Simulation summary

| Formula | Space group | Case | Functional | Remark | Result |
|---|---|---|---|---|---|
| monoclinic HfO2 | P21/c | Fe on Hf's site, net spin 6 μB at charge +2 and 5 μB at charge +1 | HISS | the same atoms are lower as another defect; the spin is unsure; such values missed their lab check | structural relaxation energy of the q = +2 state from the atomic positions of the q = +1 state 1.27 eV; S (q = +2, from the q = +1 geometry) 38; energy of the effective phonon mode at charge +2, 1D configuration coordinate for the +2/+1 transition 28 meV; structural relaxation energy of the q = +1 state from the atomic positions of the q = +2 state 1.39 eV; S (q = +1, from the q = +2 geometry) 40; energy of the effective phonon mode at charge +1, 1D configuration coordinate for the +2/+1 transition 31 meV |
| β-Si3N4 | P63/m | As on Si's site, net spin 0 μB at charge +1 and 1 μB at charge 0 | HSE | one charge is never the lowest (negative U); such values missed their lab check | structural relaxation energy of the q = +1 state from the atomic positions of the q = 0 state 1.60 eV; S (q = +1, from the q = 0 geometry) 27; energy of the effective phonon mode at charge +1, 1D configuration coordinate for the +1/0 transition 55 meV; structural relaxation energy of the q = 0 state from the atomic positions of the q = +1 state 1.39 eV; S (q = 0, from the q = +1 geometry) 25; energy of the effective phonon mode at charge 0, 1D configuration coordinate for the +1/0 transition 51 meV |
| 4H-SiC | P6₃mc, No. 186 | molybdenum in an interstitial position, total spin moment of 1 μB in the +1 charge state and 0 μB in the 0 charge state | DD-r2SCAN | such values missed their lab check | structural relaxation energy of the q = +1 state from the atomic positions of the q = 0 state 0.42 eV; S (q = +1, from the q = 0 geometry) 8.1; energy of the effective phonon mode at charge +1, 1D configuration coordinate for the +1/0 transition 44 meV; structural relaxation energy of the q = 0 state from the atomic positions of the q = +1 state 0.38 eV; S (q = 0, from the q = +1 geometry) 7.0; energy of the effective phonon mode at charge 0, 1D configuration coordinate for the +1/0 transition 47 meV |